We ran HSE06 on r2SCAN geometries on an O atom (bonded to 4 In at 2.21 to 2.28 Å) in amorphous InGaZnO4 (cooled at 3 K/ps) (defect-free, quenched sample 7) (remark: such values missed their lab check; a learned potential made the glass) and found that its electric quadrupole coupling constant C_Q of the O-17 nucleus is 2.63 MHz.